Computed values

crystal; symmetry; case; functional; density of states within about 0.2 eV of the Fermi energy [states/eV per atom]; avg. Fermi velocity v_F [10⁵ m/s]
rhombohedral ordered GaTe0.5S0.5; R-3m, #166; -0.5% equibiaxial strain in (10-10); revTPSS; 0.431; 8.276